Ca2ScZn3 in Cmmm / r2SCAN / imaginary part of the interband dielectric function at 3 eV: 9.3 / imaginary part of the interband dielectric function at 5 eV: 4.8
orthorhombic InRh6Zr5 in Immm, no. 71 / r2SCAN / imaginary part of the interband dielectric function at 3 eV: 15 / imaginary part of the interband dielectric function at 5 eV: 14
tetragonal Zn9Au4La in I4/mcm, no. 140 / r2SCAN / imaginary part of the interband dielectric function at 0.5 eV: 119 / imaginary part of the interband dielectric function at 0.75 eV: 62 / imaginary part of the interband dielectric function at 1 eV: 37 / imaginary part of the interband dielectric function at 1.25 eV: 34 / imaginary part of the interband dielectric function at 1.5 eV: 31 / imaginary part of the interband dielectric function at 2 eV: 23
tetragonal SnLaCa in I4/mmm, no. 139 / r2SCAN / imaginary part of the interband dielectric function at 0.5 eV: 18 / imaginary part of the interband dielectric function at 0.75 eV: 14 / imaginary part of the interband dielectric function at 1 eV: 12 / imaginary part of the interband dielectric function at 1.25 eV: 22 / imaginary part of the interband dielectric function at 1.5 eV: 21 / imaginary part of the interband dielectric function at 2 eV: 17
orthorhombic Au4Ba3 in Immm, no. 71 / r2SCAN / imaginary part of the interband dielectric function at 0.5 eV: 28 / imaginary part of the interband dielectric function at 0.75 eV: 14 / imaginary part of the interband dielectric function at 1 eV: 13 / imaginary part of the interband dielectric function at 1.25 eV: 16 / imaginary part of the interband dielectric function at 1.5 eV: 19 / imaginary part of the interband dielectric function at 2 eV: 9.4
monoclinic CuNiY2 in P2_1/m, no. 11 / r2SCAN / imaginary part of the interband dielectric function at 3 eV: 9.5 / imaginary part of the interband dielectric function at 5 eV: 5.1
Y6Pd2Ag in Immm / r2SCAN / imaginary part of the interband dielectric function at 3 eV: 7.1 / imaginary part of the interband dielectric function at 5 eV: 5.7
monoclinic Al2Zn6Ag in C2/m, no. 12 / r2SCAN / imaginary part of the interband dielectric function at 3 eV: 19 / imaginary part of the interband dielectric function at 5 eV: 3.0
rhombohedral Pt2Sr3 in R-3, no. 148 / r2SCAN / imaginary part of the interband dielectric function at 3 eV: 7.3 / imaginary part of the interband dielectric function at 5 eV: 4.6
tetragonal Au4AgSc5 in P4/mmm, no. 123 / r2SCAN / imaginary part of the interband dielectric function at 3 eV: 7.5 / imaginary part of the interband dielectric function at 5 eV: 6.9
Ba2La2Sb2O in I4/mmm / r2SCAN+rVV10 / imaginary part of the interband dielectric function at 3 eV: 7.8 / imaginary part of the interband dielectric function at 5 eV: 6.5
orthorhombic Zn3CuCa in Cmcm, no. 63 / r2SCAN / imaginary part of the interband dielectric function at 3 eV: 9.1 / imaginary part of the interband dielectric function at 5 eV: 4.2